Computed values

Mn5Si3-type Zr5Si3, Ca_Zr center (8-fold site), doped with 10% calcium by r²SCAN+SOC → DOS near EF (about ±0.4 eV) 0.533 states/eV per atom
WC-type NbN, Lu_Nb center, 1 out of 18 by DFT (PBEsol) → DOS near EF (about ±0.4 eV) 0.268 states/eV per atom
Ge5Te6 [C2/m] by DFT-LDA → DOS near EF (about ±0.4 eV) 0.523 states/eV per atom
AuSrP [Immm, no. 71] by DFT (PBEsol) (remark: doubtful) → DOS near EF (about ±0.4 eV) 0.150 states/eV per atom